DFT results

Formula & Theory & Remark & Reaction energy with each species adsorbed separately [eV] \\
\hline
the reaction Mo(CH2CHCH2)3* → Mo(CH2CHCH2)2* + CH2CHCH2* on Mo(110) & optB88-vdW//rev-vdW-DF2 & this method puts whole depositions too far uphill & -1.13 \\